Calculated properties

Q: What does rev-vdW-DF2//r2SCAN+rVV10 give for the reaction Mo(C6H6)2 → Mo(C6H6)* + C6H6 on native oxide of Co metal (wurtzite CoO(0001) model, 5.7 bridging OH groups per nm²) (1.40 nm² supercell) (remark: not checked against measurements; this method nearly closes the oxide's gap)?
A: The energy required to desorb the gaseous product is -0.09 eV.

Task: estimate the optB88-vdW//r2SCAN+rVV10 result for the reaction O-H* + Mn(EtCp)2 → O-Mn(EtCp)* + EtCpH (Mn(EtCp)2 = bis(ethylcyclopentadienyl)manganese) on methylated a-SiO$_{2}$ slab modeling SiOCH, bearing 2.8 Si-CH$_{3}$ groups and 1.4 OH groups per nm² (1.45 nm² supercell) (remark: not checked against measurements; one patch of a glass that a learned potential made; the slab may have a lower form).
Answer: energy required to desorb the gaseous product 1.03 eV

Q: What does ωB97M-V//r2SCAN+rVV10 give for the reaction N-H* + Mn(EtCp)2 → N-Mn(EtCp)* + EtCpH (Mn(EtCp)2 = bis(ethylcyclopentadienyl)manganese) on amorphous Si$_{3}$N$_{4}$, surface groups: 4.3 NH$_{2}$/nm² + 4.3 NH/nm² (1.16 nm² supercell) (remark: not checked against measurements; its edge-sharing tetrahedra may be unusually reactive; one patch of a glass that a learned potential made; the slab has a lower form)?
A: The energy required to desorb the gaseous product is 0.87 eV.

Q: What does optB88-vdW//r2SCAN+rVV10 give for the reaction Ru(dmbd)(CO)2* + H2 → Ru(dmbd)(CO)(H2)* + CO on OH-terminated amorphous HfO$_{2}$ (6.7 groups/nm²) bearing Ru(dmbd)(CO)$_{2}$* formed from Ru(dmbd)(CO)$_{3}$ by CO elimination (1.19 nm² supercell) (remark: not checked against measurements; one patch of a glass that a learned potential made; the precursor's own reaction is doubtful)?
A: The energy required to desorb the gaseous product is 0.32 eV.

Task: estimate the optB88-vdW//r2SCAN+rVV10 result for the reaction C6H9* + H2O → hexyne + OH* at a full inhibitor layer of 3-hexyne (bound by hexyne → C6H9* + H*; 2.6 per nm²) on bare C54-TiSi2(001) (1.57 nm² cell) (remark: r2SCAN+rVV10 missed its lab check on layers' densities and losses; the slab has a lower form).
Answer: energy required to desorb the gaseous product 1.72 eV